Relaxed structures from a DFT study of cyclo[CH(SiI3)CHCHCHCH] adsorbed on Si-terminated Mo5Si3(110)

They can include metastable forms and reference structures, such as a clean host or a free molecule. Learned potentials proposed many of the starting structures, and made any amorphous part.

A slab (C5H5I3Mo30Si25), relaxed in rev-vdW-DF2 with the first 21 atoms held:
68
Lattice="10.0396 0 0 -0.743 10.012 0 0 0 25" pbc="T T F"
Si 9.141 0.834 6
Si 7.344 2.503 6
Si 5.547 4.172 6
Si 3.75 5.84 6
Si 1.953 7.509 6
Si 0.156 9.178 6
Mo 6.842 0.161 7.01
Mo 1.4 1.508 7.01
Mo 3.248 3.498 7.01
Mo 7.846 4.845 7.01
Mo -0.346 6.835 7.01
Mo 4.251 8.183 7.01
Si 4.121 0.834 7.129
Si 0.527 4.172 7.129
Si 6.973 7.509 7.129
Mo 8.93 2.409 8.058
Mo 5.758 2.597 8.058
Mo 5.335 5.746 8.058
Mo 2.164 5.935 8.058
Mo 1.741 9.083 8.058
Mo 8.61 9.272 8.058
Mo 5.001 0.011 9.42
Si 0.792 0.821 9.378
Si 7.465 0.837 9.377
Mo 3.252 1.662 9.429
Mo 1.403 3.35 9.43
Si 3.863 4.204 9.383
Si 7.201 4.19 9.379
Mo -0.358 4.982 9.433
Mo 7.86 6.703 9.431
Si 0.312 7.496 9.378
Si 3.605 7.477 9.383
Mo 6.087 8.326 9.419
Mo 8.942 2.426 10.729
Mo 5.745 2.575 10.727
Mo 1.757 9.112 10.745
Mo 8.583 9.262 10.727
Mo 5.369 5.763 10.761
Mo 2.141 5.905 10.846
Mo 6.835 0.155 11.733
Mo 1.4 1.523 11.729
Mo 3.242 3.424 11.703
Mo 7.865 4.85 11.728
Mo -0.419 6.829 11.698
Mo 4.279 8.215 11.69
Si 4.134 0.815 11.848
Si 0.536 4.176 11.843
Si 6.953 7.524 11.851
Si 0.112 9.169 12.726
Si 9.141 0.852 12.759
Si 7.347 2.505 12.76
Si 5.536 4.118 12.755
Si 3.806 5.846 12.825
Si 1.952 7.563 12.814
H -0.024 6.221 14.244
C 3.22 5.965 14.697
C 2.04 6.984 14.663
C 0.767 6.174 15.041
C 2.589 4.678 15.102
H 3.159 3.755 15.217
C 1.253 4.77 15.227
H 4.074 6.279 15.319
H 2.227 7.85 15.318
H 0.581 3.938 15.447
I 9.19 9.149 16.261
Si -0.214 6.775 16.549
I 7.759 5.417 16.615
I 1.113 6.525 18.601

A slab (C5H5I3Mo30Si25), relaxed in rev-vdW-DF2 with the first 21 atoms held:
68
Lattice="10.0396 0 0 -0.743 10.012 0 0 0 25" pbc="T T F"
Si 9.141 0.834 6
Si 7.344 2.503 6
Si 5.547 4.172 6
Si 3.75 5.84 6
Si 1.953 7.509 6
Si 0.156 9.178 6
Mo 6.842 0.161 7.01
Mo 1.4 1.508 7.01
Mo 3.248 3.498 7.01
Mo 7.846 4.845 7.01
Mo -0.346 6.835 7.01
Mo 4.251 8.183 7.01
Si 4.121 0.834 7.129
Si 0.527 4.172 7.129
Si 6.973 7.509 7.129
Mo 8.93 2.409 8.058
Mo 5.758 2.597 8.058
Mo 5.335 5.746 8.058
Mo 2.164 5.935 8.058
Mo 1.741 9.083 8.058
Mo 8.61 9.272 8.058
Mo 5.009 0.017 9.414
Si 0.755 0.836 9.386
Si 7.478 0.847 9.408
Mo 3.237 1.649 9.413
Mo 1.41 3.356 9.437
Si 7.222 4.147 9.386
Si 3.888 4.155 9.378
Mo -0.354 4.989 9.436
Mo 7.85 6.687 9.409
Si 0.268 7.52 9.378
Si 3.624 7.515 9.372
Mo 6.094 8.342 9.419
Mo 5.331 5.774 10.712
Mo 2.14 5.91 10.729
Mo 1.764 9.09 10.73
Mo 8.962 2.432 10.826
Mo 5.746 2.578 10.781
Mo 8.608 9.254 10.771
Mo 1.507 1.537 11.709
Mo 3.246 3.496 11.732
Mo 7.86 4.945 11.705
Mo -0.351 6.835 11.732
Mo 4.237 8.159 11.727
Mo 6.795 0.081 11.808
Si 4.133 0.837 11.778
Si 6.975 7.507 11.771
Si 0.529 4.178 11.862
Si 5.562 4.261 12.738
Si 9.3 0.882 12.804
Si 7.349 2.64 12.767
Si 3.735 5.844 12.77
Si 1.953 7.498 12.771
Si 0.218 9.198 12.76
H 7.174 8.614 14.207
C 6.774 9.628 14.177
C 5.417 9.936 14.23
H 5.16 1.887 14.284
H 4.641 9.174 14.341
C 8.388 0.801 14.501
C 7.363 1.966 14.565
C 5.971 1.313 14.782
H 7.628 2.751 15.287
H 9.013 0.672 15.398
I 3.098 0.174 16.434
Si 5.314 1.266 16.562
I 5.07 3.599 17.309
I 6.816 0.006 18.049

A slab (C5H5I3Mo30Si25), relaxed in rev-vdW-DF2 with the first 21 atoms held:
68
Lattice="10.0396 0 0 -0.743 10.012 0 0 0 25" pbc="T T F"
Si 9.141 0.834 6
Si 7.344 2.503 6
Si 5.547 4.172 6
Si 3.75 5.84 6
Si 1.953 7.509 6
Si 0.156 9.178 6
Mo 6.842 0.161 7.01
Mo 1.4 1.508 7.01
Mo 3.248 3.498 7.01
Mo 7.846 4.845 7.01
Mo -0.346 6.835 7.01
Mo 4.251 8.183 7.01
Si 4.121 0.834 7.129
Si 0.527 4.172 7.129
Si 6.973 7.509 7.129
Mo 8.93 2.409 8.058
Mo 5.758 2.597 8.058
Mo 5.335 5.746 8.058
Mo 2.164 5.935 8.058
Mo 1.741 9.083 8.058
Mo 8.61 9.272 8.058
Mo 5.003 0.017 9.426
Si 0.77 0.837 9.378
Si 7.471 0.834 9.379
Mo 3.239 1.655 9.427
Mo 1.412 3.35 9.41
Si 3.872 4.176 9.378
Si 7.228 4.178 9.396
Mo -0.363 4.997 9.44
Si 0.273 7.501 9.392
Si 3.626 7.506 9.378
Mo 6.082 8.336 9.402
Mo 7.855 6.688 9.455
Mo 8.924 2.429 10.744
Mo 5.752 2.586 10.726
Mo 5.363 5.745 10.738
Mo 2.144 5.939 10.741
Mo 1.752 9.093 10.723
Mo 8.611 9.245 10.735
Mo 6.833 0.159 11.725
Mo 1.414 1.529 11.721
Mo 3.227 3.484 11.722
Mo 4.25 8.192 11.725
Si 4.126 0.83 11.841
Si 0.545 4.154 11.764
Si 6.899 7.578 11.766
Mo 7.84 4.828 11.867
Mo -0.333 6.841 11.851
Si 9.143 0.826 12.744
Si 3.756 5.841 12.745
Si 7.325 2.467 12.801
Si 5.498 4.131 12.771
Si 1.98 7.531 12.795
Si 0.19 9.224 12.769
I 8.384 6.208 14.284
I 1.317 3.424 15.262
H 1.09 9.046 15.957
Si 9.579 4.851 16.215
H 2.144 6.628 16.297
C 0.643 8.222 16.513
C 1.19 6.984 16.681
I 7.795 3.466 17.247
C 9.396 8.273 17.18
H 8.738 9.142 17.192
C 0.23 6.149 17.454
C 9.143 7.07 17.77
H 0.639 5.55 18.284
H 8.264 6.787 18.346

A slab (C5H5I3Mo30Si25), relaxed in rev-vdW-DF2 with the first 21 atoms held:
68
Lattice="10.0396 0 0 -0.743 10.012 0 0 0 25" pbc="T T F"
Si 9.141 0.834 6
Si 7.344 2.503 6
Si 5.547 4.172 6
Si 3.75 5.84 6
Si 1.953 7.509 6
Si 0.156 9.178 6
Mo 6.842 0.161 7.01
Mo 1.4 1.508 7.01
Mo 3.248 3.498 7.01
Mo 7.846 4.845 7.01
Mo -0.346 6.835 7.01
Mo 4.251 8.183 7.01
Si 4.121 0.834 7.129
Si 0.527 4.172 7.129
Si 6.973 7.509 7.129
Mo 8.93 2.409 8.058
Mo 5.758 2.597 8.058
Mo 5.335 5.746 8.058
Mo 2.164 5.935 8.058
Mo 1.741 9.083 8.058
Mo 8.61 9.272 8.058
Mo 5.001 0.011 9.42
Si 0.792 0.821 9.379
Si 7.465 0.837 9.377
Mo 3.252 1.662 9.429
Mo 1.403 3.35 9.43
Si 3.863 4.203 9.383
Si 7.201 4.19 9.378
Mo -0.358 4.982 9.433
Mo 7.861 6.703 9.431
Si 0.313 7.496 9.379
Si 3.605 7.477 9.382
Mo 6.088 8.327 9.419
Mo 8.943 2.426 10.729
Mo 5.745 2.575 10.726
Mo 1.758 9.112 10.746
Mo 8.583 9.262 10.727
Mo 5.37 5.763 10.76
Mo 2.142 5.905 10.847
Mo 6.836 0.156 11.733
Mo 1.4 1.522 11.729
Mo 3.243 3.425 11.705
Mo 7.866 4.85 11.728
Mo -0.419 6.828 11.698
Mo 4.279 8.216 11.688
Si 4.134 0.816 11.848
Si 0.537 4.175 11.843
Si 6.953 7.525 11.851
Si 0.112 9.168 12.726
Si 9.142 0.851 12.76
Si 7.347 2.505 12.76
Si 5.537 4.119 12.754
Si 3.811 5.848 12.822
Si 1.95 7.56 12.815
H 0.001 6.176 14.251
C 3.245 5.981 14.698
C 2.049 6.983 14.664
C 0.791 6.153 15.049
C 2.639 4.69 15.124
H 3.225 3.778 15.249
C 1.302 4.761 15.253
H 4.101 6.316 15.306
H 2.225 7.851 15.318
H 0.646 3.92 15.487
I 9.146 9.107 16.235
I 7.801 5.35 16.639
Si -0.202 6.752 16.551
I 1.133 6.559 18.604

A slab (C5H5I3Mo30Si25), relaxed in rev-vdW-DF2 with the first 21 atoms held:
68
Lattice="10.0396 0 0 -0.743 10.012 0 0 0 25" pbc="T T F"
Si 9.141 0.834 6
Si 7.344 2.503 6
Si 5.547 4.172 6
Si 3.75 5.84 6
Si 1.953 7.509 6
Si 0.156 9.178 6
Mo 6.842 0.161 7.01
Mo 1.4 1.508 7.01
Mo 3.248 3.498 7.01
Mo 7.846 4.845 7.01
Mo -0.346 6.835 7.01
Mo 4.251 8.183 7.01
Si 4.121 0.834 7.129
Si 0.527 4.172 7.129
Si 6.973 7.509 7.129
Mo 8.93 2.409 8.058
Mo 5.758 2.597 8.058
Mo 5.335 5.746 8.058
Mo 2.164 5.935 8.058
Mo 1.741 9.083 8.058
Mo 8.61 9.272 8.058
Mo 5.012 0.004 9.446
Si 0.761 0.839 9.378
Si 7.467 0.821 9.415
Mo 3.238 1.662 9.398
Mo 1.417 3.352 9.395
Si 3.884 4.191 9.393
Si 7.213 4.187 9.394
Mo -0.358 4.995 9.438
Mo 7.866 6.679 9.416
Si 0.283 7.494 9.388
Si 3.63 7.491 9.376
Mo 6.079 8.336 9.416
Mo 8.925 2.426 10.746
Mo 5.773 2.575 10.734
Mo 1.745 9.094 10.707
Mo 5.359 5.757 10.813
Mo 2.153 5.943 10.768
Mo 8.593 9.274 10.769
Mo 1.424 1.531 11.712
Mo 3.256 3.491 11.735
Si 6.999 7.5 11.688
Si 4.062 0.901 11.757
Si 0.602 4.117 11.753
Mo -0.361 6.855 11.838
Mo 4.232 8.252 11.792
Mo 6.817 0.14 11.946
Mo 7.865 4.863 11.854
Si 1.936 7.549 12.744
Si 9.187 0.855 12.795
Si 7.365 2.505 12.772
Si 5.53 4.084 12.783
Si 0.188 9.228 12.772
Si 3.762 5.822 12.861
H 3.958 8.797 13.636
C 5.105 8.981 13.767
H 6.573 7.339 14.142
H 5.294 1.063 14.306
I 8.982 5.694 14.32
C 6.01 0.244 14.404
C 5.806 7.957 14.658
Si 4.488 6.57 15.025
C 6.862 0.076 15.562
C 6.414 8.77 15.736
H 7.186 0.894 16.205
I 2.628 7.685 16.273
I 5.506 4.864 16.52
H 7.047 8.35 16.518
